{"compound": "LiLa2FeO6", "space_group": "R-3, rhombohedral", "system": "-2% biaxial strain in the (11-20) plane", "method": "DFT (PBEsol)", "remark": "not the ground state", "theoretical band-gap energy [eV]": 0.45}
{"compound": "C4H20B4I2N2O6", "space_group": "P-1, triclinic", "system": "at 3 GPa", "method": "rVV10", "bulk modulus B_0 [GPa]": 31}
{"compound": "La9Co2NiBi3", "space_group": "P-3m1, trigonal", "system": "+2.4% uniaxial strain along [1-100]", "method": "DFT (PBEsol)", "volume per atom [A^3/atom]": 29.5}
{"compound": "TmBi2O4Cl", "space_group": "P4/mmm", "method": "SevenNet-l3i5 (machine-learned potential)", "heat of formation [eV atom⁻¹]": -2.07}